r2SCAN+rVV10 predicts that AgGeTeSe (space group P4mm, no. 99) has a calculated SOC-corrected band gap of 0.00 eV.
r2SCAN gives Na2MnSc2S6 (space group C2/m, no. 12) an energy above the convex hull of 56 meV atom⁻¹, an E_coh of 4.46 eV per atom and a calculated density of 2.78 g cm⁻³.
r2SCAN gives MnCoPtGa (space group F-43m, no. 216) a C11 of 231 GPa, a C12 of 156 GPa and a C44 of 112 GPa.
r2SCAN gives Sc13Hf3 (space group Amm2, no. 38) a Sc 3d partial density of states at the Fermi level per eV per Sc atom of 0.68 and a Hf 5d partial density of states at the Fermi level per eV per Hf atom of 0.74.